Simulation summary

Formula; Symmetry; Case; Method; Remark; Result
amorphous InGaZnO_x (In/Ga/Zn molar ratio 4/1/1); -; "O atom (bonded to 3 In; 3.02 Å from the defect) at an O vacancy holding one H (charge +1; as H on metal; the missing O was bonded to 3 In and 1 Zn; nearest metals Zn at 1.9 Å, In at 2.1 Å, In at 2.2 Å, In at 2.4 Å and In at 3.6 Å)"; r2SCAN; "not checked against measurements; a learned potential made the glass; without the cell's charged background, about 0.2 eV higher per unit of positive charge; with the core hole its sign may differ"; "initial-state O 1s binding-energy shift (relative to its element's mean in the defect-free film) -0.65 eV; initial-state O 1s binding-energy shift (relative to the same atom without the defect) 0.14 eV"
Si₂H₆ adsorbed on the clean Rh(111) surface; -; coverage 1.01 per nm², reacted: split into Si2H2 (on Rh) and 4 × H (on Rh), 4 Si-H bonds opened; r2SCAN+rVV10; this method missed its lab check; reactive adsorption energy from the gas (negative if exothermic) -6.60 eV
a-SiO₂ surface at a coverage of 4.1 Si-CH₃ nm⁻²; -; etch step (*O)2Si(CH3)2 + HF(g) + NH3(g) → (*O)2SiF(CH3) + CH4(g) + NH3(g) (HF replacing CH3, with NH3 as the proton's relay), Si site with initial bond lengths Si-O 1.64, 1.65 Å and Si-C 1.84, 1.85 Å, breaking the 1.84 Å bond, 1.45 nm² cell; r2SCAN+rVV10; "may include the release of crowding strain; one patch of a glass that a learned potential made; one site of one small amorphous model"; length of the new Si-F bond in the product 1.60 Å
Ru(0001) (clean surface); -; methanethiol adsorbed, 1.01 nm² surface unit cell, gas-phase pressure of 10 Pa; transition-state theory on rev-vdW-DF2//r2SCAN+rVV10; this method missed its lab check on desorption; log10 of the equilibrium fractional coverage by the intact molecule, ignoring reactions (250 °C) 0.0
gas-phase EI fragmentation pathway Rh(C₂H₄)(CO) + e⁻ → [Rh(CO)]⁺ + C₂H₄ + 2e⁻; -; -; CCSD(T)//ωB97X-D3(BJ); "not checked against measurements; a large triples correction"; thermochemical threshold energy at 0 K 9.21 eV
amorphous InGaZnO_x (In/Ga/Zn molar ratio 5/1/6); -; "In atom (bonded to 5 O and 1 H; to 6 O without the defect; 1.84 Å from the defect) at an O vacancy holding one H (charge -1; as H on metal; the missing O was bonded to 1 In and 3 Zn; nearest metals Zn at 1.6 Å, Zn at 1.8 Å, In at 2.0 Å, Zn at 2.2 Å and Zn at 3.1 Å)"; HSE06 on r2SCAN geometries; "such values missed their lab check, which had only other elements; a learned potential made the glass; it may ionize in a larger cell; metals trap two of the electrons, and in HSE06 such forms are almost never as stable as charge +1"; quadrupole coupling C_Q of ¹¹⁵In 119 MHz
gas-phase dissociative electron attachment e⁻ + Sn(OH)(OiPr) → Sn(OiPr) + OH⁻; -; -; r2SCAN-D4//ωB97X-D3(BJ); not checked against measurements; thermochemical threshold energy at 0 K 2.42 eV
gaseous TaEtCl; -; name: chloro(ethyl)tantalum; ωB97X-D3(BJ); a ground state's spin is unsure; "Ta-C distance (center to ligand) 1.985 Å; Ta-Cl distance 2.288 Å; C-Ta-Cl angle 147 degrees"
c-indium oxide; -; Ga atom occupying an In lattice site (GaIn), In site with S₆ symmetry, charge state +2, free-carrier scattering neglected, defect concentration 1 × 10²⁰ cm⁻³; HSE06 (partly with r2SCAN force constants) + T-matrix and Boltzmann transport; "the same calculation in r2SCAN missed its lab check on dopants that give free carriers; the defect's scattering is probably a little low; rough, as an atom is too loosely held to be harmonic"; lattice thermal conductivity at 300 K (with only the defect's force-constant change) 9.08 W/(m K)
amorphous In-Ga-Zn oxide (In:Ga:Zn = 2:1:1); -; defect-free, quenched sample 4; LAK ΔSCF on r2SCAN geometries; "such values missed their lab check; a learned potential made the glass"; "change in the mean binding-energy difference O 1s less In 3d (relative to crystalline In2O3) 0.01 eV; change in the mean binding-energy difference O 1s less Ga 2p (relative to crystalline β-Ga2O3) -0.46 eV; change in the mean binding-energy difference O 1s less Zn 2p (relative to crystalline ZnO) -0.40 eV"
silicon (Si); Fd3̄m; silicon interstitial at the Lomer edge dislocation, Burgers vector 1/2⟨110⟩, line along ⟨110⟩, glide plane (001), core structure: 5/7 ring, one defect per 15.4 Å of line; r2SCAN; the crystal between the cell's cores is strongly sheared; "distance of its best site from the core's centre (charge 0) 1.3 Å; excess Voronoi volume of its best site in the clean core (charge 0) 9.0 %"
bare TiN(100) vs. a-SiO₂, σ(OH) = 4.1 nm⁻²; -; "initial uptake of MoO2Br2 after the inhibitor aniline (100 Pa; a layer with a one-molecule gap in each cell wherever it stays), precursor pressure of 10 Pa"; transition-state theory on r2SCAN+rVV10 (no better than guessing on published processes); "this method missed its lab check on sticking probabilities; first steps on ideal surfaces, not a film's selectivity; one patch of a glass that a learned potential made; the limits are for a further step that takes 1 s or no time; the slab has a lower form; this approach missed its lab check on selectivity; uptake on TiN(100) may be too high"; "lower limit of log10 of the uptake rate on TiN(100) over that on SiO2 (250 °C) 2.2; lower limit of log10 of the uptake rate on TiN(100) over that on SiO2 (400 °C) 2.8; lower limit of log10 of the uptake rate on TiN(100) over that on SiO2 (550 °C) 3.2; upper limit of log10 of the uptake rate on TiN(100) over that on SiO2 (250 °C) 4.6; upper limit of log10 of the uptake rate on TiN(100) over that on SiO2 (400 °C) 4.7; upper limit of log10 of the uptake rate on TiN(100) over that on SiO2 (550 °C) 4.7"